| Crystal | Symmetry | Case | Functional | Calculated energy band gap [eV] |
|---|---|---|---|---|
| AgAl2AuO4 | P-6m2 | - | r²SCAN+D4 | 0.79 |
| Sb2SnTe4 | R-3m | ε_[1-100] = +1.5%, uniaxial | HSE06 | 0.45 |